First-principles data

Formula & System & Method & Remark & Result \\
\hline
reaction cyclo[CCHCHCHCH]* → CHCHCHCHC* on Ru/Si-terminated CsCl-type RuSi(110) & - & RPBE//rev-vdW-DF2 & not checked against measurements; the surface itself rearranges & reaction energy with each species adsorbed separately 0.22 eV \\
N-N bond scission in adsorbed N2 to give 2 N* on Rh(111) precovered by 11.9 F nm⁻² & supercell area of 1.01 nm² & rev-vdW-DF2 & not checked against measurements & reaction energy with each species adsorbed separately 1.23 eV \\
reaction MoCp2* → Mo(Cp)* + (Cp)* on Mo/N-terminated β-Mo2N(001) & - & RPBE//rev-vdW-DF2 & this method puts whole depositions too far uphill & reaction energy with each species adsorbed separately -0.25 eV \\
the reaction MoO(acac)2(OH)* → MoO2(acac)2* + H* on Mo(110) & acac: acetylacetonate & optB88-vdW//rev-vdW-DF2 & this method puts whole depositions too far uphill & reaction energy with each species adsorbed separately -0.44 eV \\
BPSG (Si28B6P4O75 model, Si:B:P = 14:3:2) & reaction P-O + NH3 → P-NH2 + H-O of one molecule with one P-O bond, scissile bond 1.56 Å, one site picked for a low-lying TS, P reaction center bound to 4 O, departing O bound to 1 B and 1 P at 110° from the scissile bond & PBE0-D3(BJ) on r2SCAN+rVV10 geometries & the same calculation in r2SCAN+rVV10 missed its lab check on reaction energies; the glass is a bond-switching model; other bonds change too; includes a lasting rearrangement of the glass & ΔE_rxn (vs. free molecule + empty glass, negative = favourable) -0.19 eV \\
*Al(CH3)Br → *Al(CH3) + *Br on Al3Ti(110) (Al-terminated) & - & rev-vdW-DF2 & this method puts whole depositions too far uphill & reaction energy with each species adsorbed separately 0.19 eV \\
clean W(110) & reaction SiMe2(C2H4CF3)(NMe2) → C7H15F3NSi* + H* (by C-H scission; SiMe2(C2H4CF3)(NMe2) = (dimethylamino)dimethyl(3,3,3-trifluoropropyl)silane), surface cell area 1.13 nm² & RPBE//r2SCAN+rVV10 & not checked against measurements & E(adsorbed products) − E(separated reactants), with the surface annealed -0.02 eV \\
SiClCH2CHCH2* → CH2CHCH2* + SiCl* on Si-terminated CoSi2(111) & - & RPBE//rev-vdW-DF2 & not checked against measurements & reaction energy with each species adsorbed separately -0.16 eV \\
loss of one H atom from adsorbed CH3CHCHC to the Al/Rh-terminated RhAl(110) surface, leaving CH2CHCHC* and H* & - & RPBE//rev-vdW-DF2 & not checked against measurements & reaction energy with each species adsorbed separately 0.21 eV \\
bond scission in SiHBr3* yielding SiHBr2* + Br* on hexagonal MoSi2(10-11) terminated by Si atoms & - & r2SCAN+rVV10//rev-vdW-DF2 & not checked against measurements; the surface itself rearranges & reaction energy with each species adsorbed separately -1.26 eV \\
loss of one O atom from adsorbed CH2C(O)CHCCH to the Al/Ir-terminated IrAl(110) surface, leaving CH2CCHCCH* and O* & - & rev-vdW-DF2 & not checked against measurements & reaction energy with each species adsorbed separately 0.29 eV \\
a-TiO2 (4.1 OH/nm²) & reaction [C6H5N]H* + Ru(EtCp)2 → [C6H5N]Ru(EtCp)* + EtCpH (Ru(EtCp)2 = bis(ethylcyclopentadienyl)ruthenium) at a full inhibitor layer of aniline (bound by aniline + OH* → C6H6N* + H2O; 2.7 per nm²), less one molecule per cell,, surface cell area 1.46 nm² & HSE06-D3(BJ)//r2SCAN+rVV10 & not checked against measurements; one patch of a glass that a learned potential made; the separated products may be too high & reaction energy from the separated reactants to the separated products 1.03 eV \\
*CH3C(CH2)C(CH2)CH2 → *CH2C(CH2)C(CH2)CH2 + *H on RuAl(100) (Al-terminated) & - & optB88-vdW//rev-vdW-DF2 & not checked against measurements & reaction energy with each species adsorbed separately -0.20 eV \\
amorphous Si2N2O (1.7 NH2/nm², 3.4 OH/nm², 3.4 NH/nm²) & reaction N-H* + Si2H6 → N-SiH3* + SiH4, surface cell area 1.18 nm² & HSE06-D3(BJ)//r2SCAN+rVV10 & not checked against measurements; its edge-sharing tetrahedra may be unusually reactive; one patch of a glass that a learned potential made; the slab has a lower form & reaction energy with the products still adsorbed, referenced to the separated reactants -0.76 eV; reaction energy from the separated reactants to the separated products -0.45 eV; gaseous product desorption energy 0.31 eV \\
splitting of surface-bound SiI2N(C(CH3)(NCH3))(CH3) into surface-bound SiIN(C(CH3)(NCH3))(CH3) and one I adatom on the NiSi2(111) slab terminated by silicon & - & optB88-vdW//rev-vdW-DF2 & not checked against measurements & reaction energy with each species adsorbed separately -0.40 eV \\
reaction CoCp(CO)2* + H* → Co(CO)2* + CpH* on Co(0001) & - & r2SCAN+rVV10//rev-vdW-DF2 & this method puts whole depositions too far uphill; its magnetic state may differ from rev-vdW-DF2's & reaction energy with each species adsorbed separately 0.67 eV \\